Calculated properties

Crystal	Symmetry	System	Functional	Remark	Relative energy E_rel (reference: R3m ordering) [meV/atom]
GaAlN2	F-43m, No. 216	-	r²SCAN	doubtful: it includes the strain energy of another functional's geometry	-0.030
Al2NP	P-4m2	Pm order with 67% unlike pairs	MACE-MPA-0 (machine-learned potential)	-	-59.51
GaAlP2	Ima2, No. 46	-	PBE	-	0.341
Zn2SSe	F-43m, No. 216	-	PBEsol	doubtful: it includes the strain energy of another functional's geometry	-0.012